PET-OMat-S (machine-learned potential) predicts that rhombohedral Rb$_{3}$K$_{3}$TeS$_{2}$Se$_{3}$ (space group No. 146) (-1.5% strain applied along the [1$\bar{1}$00] axis) has a mean atomic volume of 38.2 Å3/atom.